Simulation summary

According to PBEsol, Lu substituting for Gd in M-type GdTaO4 in C2/c (1 in 4) has a substitution energy of 0.1 eV.

According to rVV10, Hf2ZrS4Te2 in C2/m has a lowest zone-center optical phonon frequency (negative if imaginary) of 50.20 cm-1.

At the rev-vdW-DF2 level, As substituting for Ti in B2 TiRu in Pm-3m (1 in 16) shows a mean density of states in a window of roughly ±0.4 eV centred on EF of 0.333 states/eV per atom.

According to optB88-vdW, a 2D slab of ordered Hf0.5Zr0.5TaSe4 in C2/m (2-layer slab) has a WF of 5.1 eV.

At the r2SCAN level, the HfGe2 (110) surface in Cmcm (11.0 Å thick film) shows an average nearest-neighbor distance ⟨dNN⟩ of 2.622 Å, a slab thickness between the outermost nuclei of 9.487 Å and a minimum atomic pair distance r_min of 2.544 Å.

According to PBEsol, CrFe5Pd2 in I4/mmm (remark: doubtful) has an a of 3.641 Å, a unit-cell edge length c of 14.27 Å, a calculated density of 9.553 g/cm³, an average nearest-neighbor distance ⟨dNN⟩ of 2.482 Å and a mean separation ⟨d⟩ between chromium and its 12 closest neighbors of 2.493 Å.

According to AM05, Zr substituting for Pt (site 2 of 2) in D022 VPt3 in I4/mmm (1 in 27) has a mean density of states in a window of roughly ±0.4 eV centred on EF of 0.930 states/eV per atom, a spin polarisation near the Fermi level of 22.18 %, a net spin magnetic moment per cell of 5.375 μ_B and a maximum site-projected spin moment of 0.768 μ_B.

According to r2SCAN, the Ti2Pd3 (110) surface in Cmcm (4.4 Å thick film) has a surface energy σ of 1.8 J m-2.

At the r2SCAN+SOC level, a neutral Te monovacancy (site 5 of 6) in CdHg5Te6 in P3m1 (36-atom supercell, referenced to the pure elements) (remark: doubtful: it includes the strain energy of another functional's geometry) shows an E_form of 1.6 eV.

According to PBEsol, Rb2WF4Cl2 in C2/m (remark: without LO-TO splitting) has a maximum zone-center phonon frequency (no LO-TO splitting) of 595 cm-1.

At the HSE06 level, a neutral B interstitial in Ti3Rh2In3 in P-62m (calculated in a cell of 24 atoms) shows a mean density of states in a window of roughly ±0.4 eV centred on EF of 0.453 states/eV per atom.

According to PBEsol+D3(BJ), neutral As on the In site (site 4 of 4) in In4Al2P3As3 in P3m1 (calculated in a cell of 48 atoms) has a calculated E_gap (HOMO-LUMO) of 0.181 eV.

At the PBEsol level, MnRh2Ga in Fm-3m shows a volume per atom of 13 Å³/atom.

According to r2SCAN, a neutral Mn monovacancy (14-fold site) in Mn6BGe2 in P-62m (27-atom supercell, referenced to the pure elements) has an E_form of 2.1 eV.

At the PBEsol+D3(BJ)-ATM level, Cu3Si in P63/mmc shows a ΔHf of -0.1 eV/atom. Measurements on Cu3Si (phase not stated) find a formation enthalpy of -13.6 kJ/mol.

According to TM, a (001) slab of Ta4Mo (approx. thickness: 8 Å, orientation: {100} (parent cubic basis), substitution: V for outermost Ta) has a mean density of states in a window of roughly ±0.2 eV centred on EF of 1.166 states/eV per atom.

At the r2SCAN level, Hf2InTe4 in P2/m shows an a of 6.948 Å, a length of lattice vector b of 4.019 Å and a unit-cell edge length c of 8.567 Å.

According to r2SCAN, ordered Ta1.5Nb0.5S5 in P1 has a volume per atom of 22 Å³/atom.

At the vdW-DF2 level, a neutral Li monovacancy in LiCuAl2Se4 in I-42m (calculated in a cell of 32 atoms) (remark: doubtful) shows a net spin magnetic moment per cell of 0.330 μ_B and a maximum site-projected spin moment of 0.056 μ_B.

At the AM05 level, a neutral O vacancy in BaLaAl2O6 in Fm-3m (40-atom cell) shows a mean density of states in a window of roughly ±0.4 eV centred on EF of 0.501 states/eV per atom.

At the PBEsol level, the scheelite GdNbO4 (101) surface (14.2 Å thick film) shows a net magnetization of 1.2 μ_B/atom.

According to SevenNet-0 (machine-learned potential), Ag2V3S6Se in P-62m has a ΔHf of -0.6 eV/atom.

At the HSE06 level, the Ga2AlP3 (010) surface in Cc (11.6 Å thick film) shows a CBM depth below vacuum of 4.1 eV.

According to HSE06, a (10-10) slab of Mg3Ir2PdIn3 (~13 Å thick, indexed on the ordered crystal's axes, outermost In replaced by Ga) has a WF of 4.0 eV.

According to HSE06, the Ta4CN3 (11-20) surface in P-6m2 (5.9 Å thick film) (remark: doubtful: it includes the strain energy of another functional's geometry) has a surface energy σ of 3.3 J m-2.

At the PET-MAD-S 1.6 (machine-learned potential) level, Hg3Zn3Se2Te4 in Pmm2 shows a volume per atom of 30 Å³/atom.

According to HSE06, the Ca3Cu2Al7 (100) surface in C2/m (4.5 Å thick film) has a calculated VBM–CBM gap of 0.0 eV.

At the r2SCAN+rVV10 level, Rh7Co in Fm-3m (remark: not the ground state) shows a mean density of states in a window of roughly ±0.4 eV centred on EF of 1.113 states/eV per atom, a spin polarisation near the Fermi level of -6.31 % and a maximum site-projected spin moment of 2.323 μ_B.

At the MACE-MPA-0 (machine-learned potential) level, ordered Cd0.8Hg0.2O in C2/m shows a ΔHf of -1.0 eV/atom.

According to PBEsol, Co3Ni5 in Cmmm has a mean density of states in a window of roughly ±0.4 eV centred on EF of 1.232 states/eV per atom, a spin polarisation near the Fermi level of -70.24 % and a maximum site-projected spin moment of 1.717 μ_B.

According to r2SCAN+D3(BJ)+SOC, Se incorporated on the Te sublattice (site 3 of 8) in HfZr2PtTe8 in P3m1 (1 of 32 replaced) has a mean density of states in a window of roughly ±0.4 eV centred on EF of 0.240 states/eV per atom.

At the PBEsol level, Ta2Cr3Mn in Cmmm shows a ΔHf of 0.0 eV/atom.